Calculated properties

V12Ge3P (Pmmm, No. 47) / r²SCAN / D_calc 6.86 g/cm3 / decomposition energy (negative if stable) 8 meV per atom / cohesive energy of the solid 4.89 eV per atom / density of states at the Fermi energy 1.23 per eV per atom
AgCuZnGeTe4 (I-4, No. 82) / r2SCAN+rVV10 / D_calc 6.00 g/cm3 / decomposition energy (negative if stable) 25 meV per atom / cohesive energy of the solid 3.06 eV per atom